Simulation summary

With PBEsol, we obtain for FHOZn in R3m (started as R3m) a static εr of 8.
Calculations on Hf6Se5S in P-62m with PBEsol yield an E_form of -1.2 eV/atom.
With r²SCAN, we obtain for Si6TiVW in P2 an atomic volume of 13 Å3/atom.
Calculations on antiperovskite Ca3OSn (-0.75% biaxial strain in the (111) plane) with CHGNet 0.3.0 (machine-learned potential) yield a frequency of the lowest Γ-point optical mode (negative values denote imaginary frequencies) of -196.7 cm^-1.